Computed values

PBEsol on r2SCAN+rVV10 geometries run on a free-standing (100) film of 8 cation layers cut from tetragonal (P42/nmc) ZrO2, indexed on a 3.6 × 3.6 × 5.2 Å cell, with 2 × (O replaced by 2 F) on each face per 37 Å² cell (remark: not checked against measurements; it may have no barrier to the lower form; only metastable) finished: surface energy (mean of both faces, relative to the crystal and free HF and H2O at 0 K) = -0.4 J m⁻², ΔE vs. bulk m-phase (P21/c) and free HF and H2O at 0 K = -40.7 meV per cation, absolute vacuum-level difference between the two surfaces = 0.00 eV
one-shot HSE06 on r2SCAN+rVV10 orbitals and geometries run on 2-cation-layer rutile (P42/mnm) SnO2(101) slab in vacuum, bare surfaces (remark: not checked against measurements) finished: surface energy (mean of both faces) = 1.5 J m⁻², relative energy E_rel (bulk P42/mnm rutile = 0) = 1289.2 meV per cation